Crystal  System  Theory  Mean distance from P to 4 Cd neighbours (for the defect's P, 64-site cell, one k-point) [Å]
cubic cadmium telluride  P_Te–V_Te complex, defect charge +1, Cs point symmetry  PBEsol at r²SCAN's lattice  2.504